Calculated properties

FeHgF5 (space group Immm) by r²SCAN -> net magnetic moment μ 0.00 Bohr magnetons per atom
Hg2O (space group C2221) by r²SCAN+rVV10 -> net magnetic moment μ 0.00 Bohr magnetons per atom
Sc2CsSe6 (space group Immm) by r²SCAN -> net magnetic moment μ 0.00 Bohr magnetons per atom
Cs2NaTaS4 (space group P21/m) by r²SCAN -> net magnetic moment μ 0.00 Bohr magnetons per atom
W2NaO6 (space group P4/mmm) by r²SCAN+U -> net magnetic moment μ 0.00 Bohr magnetons per atom
Be2Rb2O3 (space group P2_1/c) by r²SCAN -> net magnetic moment μ 0.00 Bohr magnetons per atom
Cs2CaCdH6 (space group Fm-3m) by PBE0 -> net magnetic moment μ 0.00 Bohr magnetons per atom
YLiRb2Br6 elpasolite (space group Fm-3m) by r²SCAN+rVV10 -> net magnetic moment μ 0.00 Bohr magnetons per atom